Calculations on the reaction Ru(EtCp)2 → C14H17Ru* + H* (by C-H scission, and then H2O leaves to the gas; Ru(EtCp)2 = bis(ethylcyclopentadienyl)ruthenium) at a full inhibitor layer of pyridine (bound by pyridine → pyridine*; 1.9 per nm²), less one molecule per cell, on native-oxide model for ruthenium consisting of a disordered RuO2 layer on Ru(0001) with 3.8 OH per square nanometre (cell footprint 1.57 nm²) with rev-vdW-DF2//r2SCAN+rVV10 (remark: not checked against measurements; its electronic state is in doubt; one patch of a glass that a learned potential made) yield an energy change of reaction from isolated reactants to adsorbed products of -0.53 eV and a ΔE, separated reactants → separated products of 0.35 eV.
Calculations on the reaction O-H* + Ru(tmm)(CO)3 → O-Ru(CO)3(tmm·H)* (Ru(tmm)(CO)3 = tricarbonyl(trimethylenemethane)ruthenium) at a full inhibitor layer of (dimethylamino)dimethyl(octyl)silane (bound by SiMe2(nOct)(NMe2) + H* → SiC10H23* + C2H7N; 2.8 per nm²), less one molecule per cell, on amorphous SiO2 with 4.1 OH/nm² (cell footprint 1.45 nm²) with HSE06-D3(BJ)//r2SCAN+rVV10 (remark: not checked against measurements; one patch of a glass that a learned potential made; the reference layer relaxed to a lower form; the slab has a lower form) yield a ΔE‡ relative to the separated reactants of 1.01 eV, a transition-state energy relative to the adsorbed state of 1.67 eV, a ΔETS = ETS(with inhibitor) − ETS(without inhibitor), best site on each surface of 0.89 eV and an energy change of reaction from isolated reactants to adsorbed products of -0.35 eV.